DFT results

When BaAs2B2O7 [R32] is calculated with GGA-PBEsol, the static dielectric constant is 11.
When InLaOSe$_{2}$ [#39] is calculated with GGA-PBEsol, the volume is 22 Å³ per atom.